Simulation summary

1. gaseous SiH3OCH2CH3: ωB97X-D3(BJ) dipole moment 1.22 D
2. gaseous BBr(NH2)2: ωB97X-D3(BJ) dipole moment 3.07 D
3. gaseous W(CH3)4Cl2: ωB97X-D3(BJ) dipole moment 2.35 D
4. gaseous Ru(Me-amd)(NH2NH)(CO)2, Me-amd: N,N'-dimethylacetamidinate: ωB97X-D3(BJ) dipole moment 3.98 D
5. gaseous ScCl2(NiPr2), name: dichloro(diisopropylamido)scandium: ωB97M-V without VV10//ωB97X-D3(BJ) dipole moment 4.53 D
6. gaseous In2(C12H26N2O2)2(Me)2 (C12H26N2O2 has SMILES CN(C)CCN(CC(C)(C)[O-])CC(C)(C)[O-]), from the crystal with space group P21/c, 2 formula units per primitive cell, hypothetical packing copied from the Al analogue: rev-vdW-DF2 dipole moment 0.77 D, mean In-O bond length 2.152 Å, mean In-C bond length 2.166 Å, mean In-N bond length 2.503 Å
7. gaseous Cu(thd)2, name: bis(2,2,6,6-tetramethyl-3,5-heptanedionato)copper: ωB97M-V without VV10//ωB97X-D3(BJ) dipole moment 0.00 D
8. gaseous LaCl2(OtBu), name: (tert-butoxo)dichlorolanthanum: ωB97M-V without VV10//ωB97X-D3(BJ) dipole moment 4.43 D
9. gaseous MoO2(CH3S)Br: ωB97X-D3(BJ) dipole moment 3.21 D
10. gaseous Al2(C11H23NO3)2(Me)2 (C11H23NO3 has SMILES COCCN(CC(C)(C)[O-])CC(C)(C)[O-]), from the P-1 polymorph, 1 formula unit per primitive cell: rev-vdW-DF2 dipole moment 0.00 D, lowest harmonic wavenumber 17 cm-1, mean Al-O bond length 1.846 Å, mean Al-C bond length 1.986 Å, mean Al-N bond length 2.304 Å
11. gaseous Sc(C2H5)2Cl: ωB97X-D3(BJ) dipole moment 3.09 D
12. gaseous Ta(CH3O)3Cl2: ωB97X-D3(BJ) dipole moment 1.98 D
13. gaseous Ru(SiClF2)Cl3: ωB97X-D3(BJ) dipole moment 2.00 D
14. gaseous RuH(C2H5)CpF(CO): ωB97X-D3(BJ) (remark: a species has a lower, rearranged form) dipole moment 4.80 D
15. gaseous B(CH3)2(NH2): ωB97X-D3(BJ) dipole moment 1.16 D
16. gaseous Ir(CH3)4F2: ωB97X-D3(BJ) dipole moment 4.05 D
17. gaseous AsH(OiPr)2, name: diisopropoxyarsine: ωB97M-V without VV10//ωB97X-D3(BJ) dipole moment 0.54 D
18. gaseous MoH(CH2CHCHCH2)2(SiH3): ωB97X-D3(BJ) dipole moment 2.28 D
19. gaseous RuO(CH2CHCHCH2)(CO)2: ωB97X-D3(BJ) dipole moment 4.26 D
20. gaseous Zn4(C5H9O2)4(Et)4 (C5H9O2 has SMILES [O-]CC1CCCO1), from the crystalline phase in I41/a with Z_prim = 2: rev-vdW-DF2 dipole moment 0.59 D, lowest harmonic wavenumber 15 cm-1, mean Zn-C bond length 1.966 Å, mean Zn-O bond length 2.108 Å
21. gaseous Ni(C2H5)Cl: ωB97X-D3(BJ) dipole moment 5.79 D
22. gaseous Ru(CH3O)2F3: ωB97X-D3(BJ) (remark: a ground state's spin is unsure) dipole moment 3.47 D
23. gaseous Mo(C11H19N2)4 (C11H19N2 has SMILES CC(C)(C)c1cc(C(C)(C)C)[n-]n1), from the crystalline phase in C2/c with Z_prim = 2: rev-vdW-DF2 dipole moment 0.00 D, mean Mo-N bond length 2.146 Å
24. gaseous Ir(N(CH3)2)(cod), cod: 1,5-cyclooctadiene: ωB97X-D3(BJ) dipole moment 0.50 D
25. gaseous Ni(CH3S)Cl: ωB97X-D3(BJ) dipole moment 3.39 D
26. gaseous Ta((CH3)3CN)(N(CH3)2)2(NH2NH): ωB97X-D3(BJ) dipole moment 3.37 D
27. gaseous Zn2C16H28, the dimer of Zn(C4H7)2 (C4H7 has SMILES [CH-]=C(C)C), from the crystal with space group P21, 16 formula units per primitive cell: rev-vdW-DF2 dipole moment 0.32 D
28. gaseous Fe(C17H23)2 (C17H23 has SMILES CC(C)(C)c1c[c-](C(C)(C)C)c2ccccc12), from the crystalline phase in P21/c with Z_prim = 4: rev-vdW-DF2 dipole moment 0.62 D, mean Fe-C bond length 2.090 Å
29. gaseous Pt(CH3)(OH)(CO)2: ωB97X-D3(BJ) dipole moment 2.02 D
30. gaseous Pt(GeH2Cl)Cl(CO)2: ωB97X-D3(BJ) dipole moment 3.96 D
31. gaseous La(C12H19N2)3 (C12H19N2 has SMILES CC(C)N=C(C#CC1CC1)[N-]C(C)C), from the crystal with space group P-1, 2 formula units per primitive cell, hypothetical packing copied from the Ho analogue, an ordered model of a disordered crystal: rev-vdW-DF2 dipole moment 3.80 D, mean La-N bond length 2.525 Å
32. gaseous InC6H16NO, the monomer of In2(dmae)2(Me)4, from the crystal with space group Pna21: rev-vdW-DF2 dipole moment 4.40 D, lowest harmonic wavenumber 43 cm-1